{"compound": "Zn2SnO4", "space_group": "P4122", "system": "Br on O's site, on the 8d site with 3 Zn + 1 Sn neighbours at a mean 2.04 Å", "method": "r2SCAN meta-GGA", "shortest Br–Zn bond length, q = +1 [Å]": 2.48, "Br displacement from the ideal lattice site, charge state +1 [Å]": 0.41}